{"compound": "alpha-Si₃N₄", "space_group": "P31c, no. 159", "system": "+4.5% (112̄0) biaxial strain", "method": "GFN1-xTB (tight binding)", "energy relative to the unstrained cell [meV/atom]": 48.46, "mean in-plane stress, positive in tension [GPa]": 14.51}
{"compound": "calcium copper fluoride CaCuF₆", "space_group": "R3̄, no. 148", "system": "-1.6% (0001) biaxial strain", "method": "HSE06", "energy relative to the unstrained cell [meV/atom]": 0.064, "mean in-plane stress, positive in tension [GPa]": -0.246}
{"compound": "tetragonal InAgS₂", "system": "-3% (001) biaxial strain", "method": "PET-OMat-S (machine-learned potential)", "energy relative to the unstrained cell [meV/atom]": 6.369, "mean in-plane stress, positive in tension [GPa]": -1.357}
{"compound": "MgCN₂", "space_group": "R3̄m, no. 166", "system": "+1.5% (0001) biaxial strain", "method": "r²SCAN", "energy relative to the unstrained cell [meV/atom]": 2.315, "mean in-plane stress, positive in tension [GPa]": 2.634}
{"compound": "CdZnSeTe", "space_group": "P3m1", "system": "-4.5% biaxial strain in the (0001) plane", "method": "r2SCAN+D3(BJ)+SOC", "energy relative to the unstrained cell [meV/atom]": 34.55, "mean in-plane stress, positive in tension [GPa]": -4.608}
{"compound": "ZrRb₂Cl₂Br₄", "space_group": "C2/m, no. 12", "system": "uniaxially strained by +2% along [010]", "method": "r²SCAN", "energy relative to the unstrained cell [meV/atom]": 0.942, "uniaxial stress, positive in tension [GPa]": 0.447}
{"compound": "beryllium mercury zinc sulfide BeHgZnS₃", "space_group": "Imm2, no. 44", "system": "-0.75% (100) biaxial strain", "method": "r²SCAN", "energy relative to the unstrained cell [meV/atom]": 0.999, "mean in-plane stress, positive in tension [GPa]": -1.094}
{"compound": "SnPb₃SeTe₃", "space_group": "P4/mmm, no. 123", "system": "(001) biaxial strain, ε_∥ = +3%, ε_⊥ = 0", "method": "r²SCAN", "energy relative to the unstrained cell [meV/atom]": 21.23, "mean in-plane stress, positive in tension [GPa]": 3.151}
{"compound": "monoclinic ZrO₂", "space_group": "P2₁/c, no. 14", "system": "uniaxially strained by -2.4% along [010]", "method": "GGA-PBEsol", "energy relative to the unstrained cell [meV/atom]": 4.616, "uniaxial stress, positive in tension [GPa]": -5.028}
{"compound": "CdLi₂SiSe₂STe", "space_group": "Cm, no. 8", "system": "+1.6% (001) biaxial strain", "method": "r²SCAN", "energy relative to the unstrained cell [meV/atom]": 2.163, "mean in-plane stress, positive in tension [GPa]": 0.868}
{"compound": "titanium manganese germanide Ti₇MnGe₄", "space_group": "C2/m, no. 12", "system": "+0.8% (001) biaxial strain", "method": "PET-OMAD-S (machine-learned potential)", "energy relative to the unstrained cell [meV/atom]": 1.936, "mean in-plane stress, positive in tension [GPa]": 2.538}
{"compound": "AlNaRbCsH₆", "space_group": "F4̄3m, no. 216", "system": "-0.5% (001) biaxial strain", "method": "r²SCAN", "energy relative to the unstrained cell [meV/atom]": 0.107, "mean in-plane stress, positive in tension [GPa]": -0.231}
{"compound": "L12 GaFe₃", "system": "+2% (001) biaxial strain", "method": "PET-OMat-S (machine-learned potential)", "energy relative to the unstrained cell [meV/atom]": 2.596, "mean in-plane stress, positive in tension [GPa]": 1.543}
{"compound": "barium molybdenum oxide Ba₃MoO₆", "space_group": "C2/m, no. 12", "system": "+1% (010) biaxial strain", "method": "r2SCAN+D3(BJ)", "energy relative to the unstrained cell [meV/atom]": 1.713, "mean in-plane stress, positive in tension [GPa]": 1.617}
{"compound": "lead hafnium oxide PbHfO₃", "space_group": "R3m, no. 160", "system": "-2.25% (0001) biaxial strain", "method": "PET-OMat-S+D3(BJ) (machine-learned potential)", "energy relative to the unstrained cell [meV/atom]": 13.10, "mean in-plane stress, positive in tension [GPa]": -6.584}
{"compound": "ceria (CeO2)", "space_group": "Fm-3m", "system": "+4.5% shear strain between [001] and [110]", "method": "GGA-PBEsol", "energy relative to the unstrained cell [meV/atom]": 4.997, "shear stress [GPa]": 2.713}
{"compound": "GaTlSSe", "space_group": "P6₃mc, no. 186", "system": "(0001) biaxial strain, ε_∥ = +3.6%, ε_⊥ = 0", "method": "SCAN+rVV10", "energy relative to the unstrained cell [meV/atom]": 21.94, "mean in-plane stress, positive in tension [GPa]": 3.177}
{"compound": "Al₄N₃P", "space_group": "Pm, no. 6", "system": "+1.5% (001) biaxial strain", "method": "PET-OMAD-S (machine-learned potential)", "energy relative to the unstrained cell [meV/atom]": 4.721, "mean in-plane stress, positive in tension [GPa]": 4.027}
{"compound": "AgZn2GaSe4", "space_group": "I-42m", "system": "-1.2% uniaxial strain along [110]", "method": "r²SCAN", "energy relative to the unstrained cell [meV/atom]": 0.718, "uniaxial stress, positive in tension [GPa]": -0.813}
{"compound": "β-cristobalite SiO₂", "space_group": "I4̄2d, no. 122", "system": "+2% [110] uniaxial strain, lateral dimensions fixed", "method": "PET-MAD-S 1.6+D3(BJ) (machine-learned potential)", "energy relative to the unstrained cell [meV/atom]": 1.483, "uniaxial stress, positive in tension [GPa]": 1.286}
{"compound": "TaRu5Si4", "space_group": "P4/mmm", "system": "+1.5% biaxial strain in the (110) plane, other dimensions held", "method": "GGA-PBEsol", "remark": "doubtful", "energy relative to the unstrained cell [meV/atom]": 10.92}
{"compound": "magnesium aluminum oxide MgAl₂O₄", "space_group": "Cmcm, no. 63", "system": "+1% [001] uniaxial strain, lateral dimensions fixed", "method": "rigid-ion Morse (force field)", "energy relative to the unstrained cell [meV/atom]": 0.974, "uniaxial stress, positive in tension [GPa]": 3.633}
{"compound": "indium aluminum nitride In₃AlN₄", "space_group": "P4̄3m, no. 215", "system": "+2% (001) biaxial strain", "method": "PET-MAD-S 1.6 (machine-learned potential)", "energy relative to the unstrained cell [meV/atom]": 5.914, "mean in-plane stress, positive in tension [GPa]": 3.261}
{"compound": "intermetallic Ta₃Sn", "space_group": "Pm3̄n, no. 223", "system": "-3.6% (001) biaxial strain", "method": "PET-OMat-S (machine-learned potential)", "energy relative to the unstrained cell [meV/atom]": 45.66, "mean in-plane stress, positive in tension [GPa]": -12.47}
{"compound": "wolframite-type TaGaO₄", "space_group": "P2/c, no. 13", "system": "+1% [100] uniaxial strain, lateral dimensions fixed", "method": "GGA-PBEsol", "energy relative to the unstrained cell [meV/atom]": 1.021, "uniaxial stress, positive in tension [GPa]": 3.073}
{"compound": "gallium sulfide GaS", "space_group": "R3m, no. 160", "system": "(0001) biaxial strain, ε_∥ = +3%, ε_⊥ = 0", "method": "r2SCAN+D3(BJ)", "energy relative to the unstrained cell [meV/atom]": 16.92, "mean in-plane stress, positive in tension [GPa]": 4.138}
{"compound": "intermetallic Ni₂CuSn", "space_group": "I4/mmm, no. 139", "system": "+1% (001) biaxial strain", "method": "PET-MAD-S 1.6 (machine-learned potential)", "energy relative to the unstrained cell [meV/atom]": 0.714, "mean in-plane stress, positive in tension [GPa]": 0.820}
{"compound": "In₄AsPSb₂", "space_group": "Cm, no. 8", "system": "+1.2% shear deformation between [010] and [100]", "method": "GGA-PBEsol", "energy relative to the unstrained cell [meV/atom]": 0.250, "shear stress [GPa]": 0.219}
{"compound": "B2 AlCo", "space_group": "Pm3̄m, no. 221", "system": "+4.5% shear deformation between [001] and [110]", "method": "PET-OMat-S (machine-learned potential)", "energy relative to the unstrained cell [meV/atom]": 10.25, "shear stress [GPa]": 6.305}
{"compound": "InGa5BAs7", "space_group": "R3m", "system": "+3% uniaxial strain along [0001], other dimensions held", "method": "r²SCAN", "energy relative to the unstrained cell [meV/atom]": 9.749, "uniaxial stress, positive in tension [GPa]": 4.566}
{"compound": "PdP2", "space_group": "C2/c", "system": "-2.4% uniaxial strain along [001]", "method": "r²SCAN", "energy relative to the unstrained cell [meV/atom]": 9.706, "uniaxial stress, positive in tension [GPa]": -7.631}
{"compound": "Cd₃PbSe₃Te", "space_group": "Pmm2, no. 25", "system": "(010) biaxial strain, ε_∥ = +3%, ε_⊥ = 0", "method": "optPBE-vdW", "energy relative to the unstrained cell [meV/atom]": 13.59, "mean in-plane stress, positive in tension [GPa]": 2.132}